{"compound": "ScGe₂SbTe₅", "space_group": "No. 156", "system": "(0001) in-plane biaxial strain of +1.5%, no out-of-plane cell relaxation", "method": "rev-vdW-DF2", "harmonic mean of the directional hole effective masses [m_0]": 0.165, "strain energy per atom [meV/atom]": 3.885, "mean in-plane stress (negative in compression) [GPa]": 1.426}